Simulation summary

1. α-quartz SiO2 (P3221), Ir on Si's site, charge 0, spin 3/2, about C1 symmetry, nucleus: O with 1 Si at 1.61 Å and 1 Ir at 1.84 Å, 1.84 Å from the atom with the most spin: DFT-HSE06 ¹⁷O principal hyperfine coupling constant (smallest in magnitude) 5.71 MHz, principal component of A(¹⁷O) with the second-largest magnitude -10.2 MHz, oxygen-17 hyperfine interaction tensor eigenvalue farthest from zero -22.0 MHz, core contribution to the ¹⁷O Fermi contact term 11.8 MHz
2. m-HfO2, In_Hf, charge +1, spin 1, about C1 symmetry, nucleus: O with 3 Hf at 2.10 to 2.15 Å and 1 O at 2.32 Å, 5.04 Å from the atom with the most spin: DFT-HSE06 (remark: a lower, rearranged state exists) ¹⁷O principal hyperfine coupling constant (smallest in magnitude) 1.67 MHz, principal component of A(¹⁷O) with the second-largest magnitude 2.16 MHz, oxygen-17 hyperfine interaction tensor eigenvalue farthest from zero -78.7 MHz, core contribution to the ¹⁷O Fermi contact term 22.9 MHz
3. sapphire (Al2O3), Va_O, charge +1, spin 1/2, about C2 symmetry, nucleus: O with 4 Al at 1.87 to 1.96 Å, 3.25 Å from the atom with the most spin, mean of 2 alike: DFT-HSE06 ¹⁷O principal hyperfine coupling constant (smallest in magnitude) -19.4 MHz, principal component of A(¹⁷O) with the second-largest magnitude -19.5 MHz, oxygen-17 hyperfine interaction tensor eigenvalue farthest from zero -33.3 MHz, core contribution to the ¹⁷O Fermi contact term 3.21 MHz